Simulation summary

Within r2SCAN+rVV10, the 8-formula-unit anatase TiO2 supercell with 1 Hf substituted for Ti ((001) film at 0% biaxial strain, space group P-42m) (remark: not checked against measurements) is found to have a ⟨Ti–X⟩ bond length of 1.949 angstrom, a length of the shortest bond to any titanium atom of 1.900 angstrom, a CN_eff(Ti) of 5.9, a maximum titanium offset with respect to its site in the ideal structure of 0.07 angstrom, a ⟨Hf–X⟩ bond length of 2.047 angstrom and a length of the shortest bond to any hafnium atom of 2.026 angstrom.
Ga-doped anatase TiO2 with 2 Ga substituting for Ti and 1 oxygen vacancy per 24 formula units (lowest arrangement found, stress-free, space group Pm) was studied in r2SCAN+rVV10 (remark: not checked against measurements), where its ⟨Ti–X⟩ bond length equals 1.939 angstrom, its CN_eff(Ti) equals 5.8, its ⟨Ga–X⟩ bond length equals 1.916 angstrom and its CN_eff(Ga) equals 5.
the anatase polymorph of TiO2 with 1 Nd and 1 Ta incorporated substitutionally at Ti sites for every 8 formula units (lowest arrangement found, stress-free, space group P1) was studied in r2SCAN+rVV10 (remark: not checked against measurements), where its ⟨Ti–X⟩ bond length equals 1.938 angstrom, its CN_eff(Ti) equals 5.6, its ⟨Nd–X⟩ bond length equals 2.314 angstrom, its CN_eff(Nd) equals 5.8, its ⟨Ta–X⟩ bond length equals 1.971 angstrom and its CN_eff(Ta) equals 5.9.
Within r2SCAN+rVV10, rutile-phase TiO2 doped substitutionally with 2 La in place of Ti and interstitially with 2 Li per 8 formula units (lowest arrangement found, stress-free, space group Ima2) (remark: not checked against measurements) is found to have a ⟨Ti–X⟩ bond length of 1.885 angstrom, a length of the shortest bond to any titanium atom of 1.723 angstrom, a CN_eff(Ti) of 4.5, a maximum titanium offset with respect to its site in the ideal structure of 0.58 angstrom, a ⟨La–X⟩ bond length of 2.388 angstrom and a length of the shortest bond to any lanthanum atom of 2.333 angstrom.